According to rev-vdW-DF2, As<sub>2</sub>Se<sub>2</sub>S (space group C2/m) has a volume of 23.2 Å³ per atom.

At the LDA level, uranium borocarbide (space group Pnma) (compare: structure) shows a volume in LDA of 11.31 Å³ per atom, a formation energy in LDA of -0.384 eV per atom and a largest moment on an atom in LDA of 0.00 μB.

At the r2SCAN level, NiPt<sub>5</sub>Cu (space group Amm2) shows a density of 18.30 g/cm³, a cohesive energy of 5.37 eV/atom and a states at Fermi level of 0.97 per eV per atom.

At the vdW-DF3-opt2 level, CaPtO<sub>3</sub> (space group Cmcm) shows an energy to give off O2 of 2.51 eV per molecule.

At the an optimally tuned hybrid (PBE-based, with a spin-orbit correction) level, KDA (KDA) (space group I-42d) shows a calculated excess of the least direct gap over the band gap, by the optimally tuned hybrid of 0.02 eV.

According to r2SCAN, Os8In2P (space group P4/mmm) has a shear modulus of 73 GPa and a Young's modulus of 201 GPa.

At the HSE06 level, LuB2O4F (space group Amm2) shows a calculated band gap of 6.63 eV.

According to r2SCAN, LiTiCo2H6 (space group Fm-3m) has a calculated band gap of 0.00 eV.

At the PBE level, Er<sub>2</sub>RhGe<sub>2</sub> (space group C2/m) shows a volume of 20.3 Å³ per atom.

At the r2SCAN level, CuReO4 (space group I-4) shows a calculated least direct gap of 1.69 eV.

At the r2SCAN level, BaTiSe3 (space group P63mc) shows a volume of 26.5 Å³ per atom.

At the r²SCAN+rVV10 level, PtI<sub>3</sub>Cl (space group P-1) shows a volume of 32.4 Å³ per atom.

According to r2SCAN, RhGa<sub>3</sub> (space group Cmcm) has a density of 8.31 g/cm³, an energy above competing phases of -5 meV/atom, a cohesive energy of 3.94 eV/atom and a states at Fermi level of 0.30 per eV per atom.

At the r2SCAN level, Rb<sub>4</sub>BaS<sub>3</sub> (space group Imm2) (non-spin-polarized) shows a formation energy of -1.43 eV per atom.

At the r²SCAN+rVV10 level, Eu<sub>3</sub>Pt<sub>3</sub>Si<sub>2</sub>P (space group P-62m) shows a volume of 21.0 Å³ per atom.

At the r²SCAN+rVV10 level, Zn2GeSe4 (space group I-42m) shows a formation energy of -0.60 eV per atom.